First-principles data

1. first intermediate in the aqueous cleavage of the Ti-N bond of TiF3-NHTi(OH)3 (a cluster model of the oxidised surface of a nitride of Ti) by HF with H3O⁺, 3 further explicit waters, etchant at 1 mol/L, its parts already together, a path on which the metal first binds the new group; at this point: with the bond whole and a new group other than water on the metal: ωB97M-V/SMD//B3LYP-D4 Ti-N Wiberg bond order (bond to the leaving group) 0.44, intrinsic atomic orbital charge on the central Ti 1.60 e, intrinsic atomic orbital charge on the leaving N -0.92 e, Ti-O Wiberg bond order (new bond) 1.12